InGaZnO4 (amorphous, low density, 4.75 g/cm³), O atom (neighbours Ga at 1.87 Å (which has 4 O), In at 2.09 Å (5 O), In at 2.21 Å (5 O), In at 2.54 Å (4 O); 2.4 Å from the defect) at an O vacancy (charge 0; the missing O was bonded to 2 In and 1 Ga; nearest metals Ga at 1.9 Å, In at 1.9 Å, In at 2.4 Å, Zn at 3.3 Å and Zn at 3.4 Å) by LAK on r²SCAN geometries (remark: such values missed their lab check; a learned potential made the glass; the structure isn't a minimum in HSE06) -> ¹⁷O QCC (C_Q) 3.37 MHz, asymmetry ηQ of the quadrupole coupling tensor 0.30
cubic CdTe (F-43m, no. 216), substitutional O on the Te site at a perfect screw dislocation, Burgers vector 1/2⟨110⟩, line along ⟨110⟩, core structure: shuffle set, in the middle of a six-membered ring, one defect per 18.5 Å of line by DFT-r2SCAN (remark: this method missed its lab check in Si) -> defect–dislocation binding energy at EF = EV + 0.12 eV, positive for attraction 0.56 eV, defect–dislocation binding energy at EF = EV + 1.07 eV, positive for attraction 0.56 eV
amorphous Al2O3 with 7.2 OH/nm², reaction PCl3 → PCl2* + Cl*, in-plane cell area 1.11 nm² by r²SCAN+rVV10 (remark: one patch of a glass that a learned potential made; the slab has a lower form) -> dTS(P–O) of the bond formed in the reaction 2.10 angstrom, dTS(Cl–Al) of the bond formed in the reaction 2.34 angstrom, P–Cl separation at the saddle point for the bond that breaks 2.42 angstrom, lower bound on the imaginary frequency along the reaction coordinate at the transition state 97 cm^-1
m-HfO2, rhodium substitutional on hafnium, μ_tot(q = 0) = 1 μB, μ_tot(q = -1) = 0 μB by DFT-r2SCAN -> configuration coordinate displacement ΔQ for the 0/-1 transition 1.75 amu^½ Å, maximum displacement of any atom between the q = 0 and q = -1 geometries 0.16 angstrom
decomposition of chemisorbed or physisorbed CH3CHO to surface-bound CH3CO and H on Co/Si-terminated CoSi2(110) by harmonic transition-state theory on rev-vdW-DF2 (remark: this method missed its lab check on barriers) -> lg(k_fwd/s⁻¹) at 200 °C 6.5, lg(k_fwd/s⁻¹) at 300 °C 7.7, lg(k_fwd/s⁻¹) at 400 °C 8.5, base-10 logarithm of the per-site reverse rate constant in s⁻¹ at 300 °C and unit coverages 9.7, log10 γ at 300 °C, γ = reaction probability per gas-surface collision 0.0
gaseous TeEt2, name: diethyltellurium by binary-encounter-Bethe (BEB) theory on Hartree-Fock orbitals with an ωB97M-V threshold (remark: not checked against measurements) -> kiz (Maxwellian, Te = 2 eV) 1.1e-15 m³/s, kiz (Maxwellian, Te = 3 eV) 6.3e-15 m³/s, kiz (Maxwellian, Te = 5 eV) 3.1e-14 m³/s, kiz (Maxwellian, Te = 10 eV) 1.3e-13 m³/s
bond scission in a free In(NCO) molecule yielding In and NCO by B2GP-PLYP-D3(BJ)//ωB97X-D3(BJ) (remark: not checked against measurements) -> bond dissociation energy at 0 K 4.33 eV
non-crystalline Ga-Zn oxide of metal composition Ga:Zn = 1:2, Ga atom (bonded to 4 O; 3.17 Å from the defect) at interstitial H (charge +1; as a hydroxyl; nearest metals Ga at 2.4 Å, Zn at 2.4 Å, Zn at 2.4 Å, Zn at 2.7 Å and Zn at 2.9 Å) by DFT-r2SCAN (remark: such values missed their lab check; a learned potential made the glass; includes a lasting rearrangement of the glass) -> ⁷¹Ga quadrupole coupling C_Q (eQV_zz/h) 25.6 MHz, asymmetry ηQ of the quadrupole coupling tensor 0.74
InAs (F-43m) with B replacing 3.12% of the In atoms (5.6×10²⁰ cm⁻³), non-SOC calculation, ordered array of charge-neutral dopants, undoped r2SCAN+rVV10 cell parameters by HSE06 on r²SCAN geometries (remark: not checked against measurements) -> free-carrier-to-dopant ratio n_free/N_dop (carriers in host bands) 0.00, calculated host bandgap before doping 0.381 eV, calculated eigenvalue gap between occupied and empty bands of the doped system on the k-mesh used 0.264 eV
cubic InP (F-43m, no. 216), (110) biaxial tension, equal in-plane strains, zero out-of-plane normal stress by DFT-r2SCAN -> in-plane normal stress along [001] at maximum stress (tension positive) 11.8 GPa, normal stress σ acting in the plane at 90° to [001], at the highest point of the stress-strain curve (σ > 0 in tension) 11.9 GPa, min. In-P distance at max. stress (neighbors defined at zero strain) 2.64 angstrom, maximum In–P bond length at peak stress (bonds as defined in the unstrained crystal) 3.02 angstrom
cubic Al3Zr (Pm-3m, no. 221), native aluminum interstitial by r²SCAN + dilute-defect thermodynamics (remark: not checked against measurements) -> low-temperature effective formation energy at exact stoichiometry 3.45 eV
w-AlN, arsenic substitutional on nitrogen, charge +2, spin 1, about Cs symmetry, nucleus: As with 4 Al at 2.31 to 2.49 Å, part of the defect and with the most spin by r²SCAN on HSE06 geometries -> ⁷⁵As nuclear quadrupole coupling constant -277 MHz, site spin magnetisation (Voronoi-cell integration) 0.913 electrons